Formula	System	Functional	Remark	Transition level (0/2+) below Ec [eV]	Trap depth below EC of the (+2/0) level, after any downhill migration hop in each charge state [eV]
an O vacancy holding two H in amorphous In-Ga-Zn oxide (In:Ga:Zn = 1:3:6)	mean over sites	HSE06 (relaxed in HSE06)	a learned potential made the glass; not checked against measurements; the RPA puts such levels lower in energy	-0.23	-0.15